{"formula": "β-Ga₂O₃", "case": "B-on-Ga substitution, 4i lattice site, nearest-neighbour shell of 4 O atoms, mean separation 1.85 Å", "xc": "r²SCAN", "off-center distance of the B dopant, charge state +1 [angstrom]": 0.66}